{"compound": "TiNb2Sn", "space_group": "P4/mmm", "method": "r²SCAN", "average Bader volume of Ti [Å^3]": 11.9, "average Bader volume of Nb [Å^3]": 18.6, "average Bader volume of Sn [Å^3]": 24.1}
{"compound": "Sr₄PdTi₃O₁₂", "space_group": "P1̄, triclinic", "method": "r²SCAN", "average Bader volume of Sr [Å^3]": 15.4, "average Bader volume of Pd [Å^3]": 10.3, "average Bader volume of Ti [Å^3]": 6.7, "average Bader volume of O [Å^3]": 12.2}
{"compound": "Y₃ONTe₂", "space_group": "Pnma, orthorhombic", "method": "r²SCAN", "average Bader volume of Y [Å^3]": 15.0, "average Bader volume of O [Å^3]": 13.5, "average Bader volume of N [Å^3]": 17.8, "average Bader volume of Te [Å^3]": 43.6}
{"compound": "YNbSi", "space_group": "I4/mmm", "method": "r²SCAN", "average Bader volume of Y [Å^3]": 17.0, "average Bader volume of Nb [Å^3]": 17.8, "average Bader volume of Si [Å^3]": 27.3}
{"compound": "Y4SnPS2", "space_group": "P2/m", "method": "r²SCAN", "average Bader volume of Y [Å^3]": 15.9, "average Bader volume of Sn [Å^3]": 37.7, "average Bader volume of P [Å^3]": 31.8, "average Bader volume of S [Å^3]": 29.3}
{"compound": "ordered AgIn₀.₅Al₀.₅Se₂", "space_group": "I4̄, tetragonal", "method": "r²SCAN+rVV10", "average Bader volume of Ag [Å^3]": 23.5, "average Bader volume of In [Å^3]": 20.8, "average Bader volume of Al [Å^3]": 6.3, "average Bader volume of Se [Å^3]": 33.3}
{"compound": "K2NiMo2O8", "space_group": "Cmce", "method": "r²SCAN+U", "average Bader volume of K [Å^3]": 21.2, "average Bader volume of Ni [Å^3]": 8.5, "average Bader volume of Mo [Å^3]": 11.1, "average Bader volume of O [Å^3]": 17.6}
{"compound": "FrMgP", "space_group": "P4/nmm, tetragonal", "method": "r²SCAN+rVV10", "average Bader volume of Fr [Å^3]": 41.4, "average Bader volume of Mg [Å^3]": 6.7, "average Bader volume of P [Å^3]": 41.9}